Compound & Space group & Case & Functional & Result \\
\hline
Mg2Zr4O & C2/m & - & r2SCAN meta-GGA & V/N 20 Å^3/atom \\
YHf$_2$N$_3$ & P$\bar{3}$m1 & (10$\bar{1}$1)-oriented surface & r2SCAN meta-GGA & electron work function 2.5 eV \\
SrAl2O(BO3)2 & R-3c & - & DD-r²SCANH with spin-orbit coupling & smallest vertical gap relative to the band gap E$_g$, both from DD-r2SCANH 0.00 eV \\
Nb$_5$S$_2$ & I4/mmm & - & r²SCAN, from the optical spectrum & Drude plasma frequency 3.96 eV \\
V3TcB4 & Pmm2 & (001) surface & r2SCAN meta-GGA & surface energy σ 3.4 J m⁻² \\
CuIn$_5$Te$_8$ & C2 & - & r²SCAN+rVV10 & ρ 5.79 g/cm³; signed distance to the hull of all other phases (positive above) -8 meV atom⁻¹; atomisation energy per atom 3.07 eV/atom \\
Mn$_2$Ir & Cmcm & - & r²SCAN+DMFT at 600 K with a fixed double counting, paramagnetic, from the conductivity under 0.5 eV & DMFT plasma energy from the partial conductivity sum rule with a cutoff of 0.5 eV 4.74 eV \\
BiSc(BO3)2 & R-3 & - & r²SCAN+rVV10 & formation energy from the elements -2.7 eV/atom \\
ordered AlSb$_{0.5}$P$_{0.5}$ & I$\bar{4}$2d & (110)-oriented surface & r²SCAN+rVV10 & surface energy σ 0.9 J m⁻² \\
In2BiTe & R-3m & - & r²SCAN+rVV10 & V/N 30 Å^3/atom \\
Sc$_2$ZrO$_5$ & Cmcm & - & DD-RSH-CAM with spin-orbit coupling & calculated DD-RSH-CAM direct–fundamental gap difference E$_g$,dir − E$_g$ 0.11 eV \\
2H-SnS$_2$ & P$\bar{3}$m1 & - & DD-r²SCANH with spin-orbit coupling & smallest vertical gap relative to the band gap E$_g$, both from DD-r2SCANH 0.45 eV \\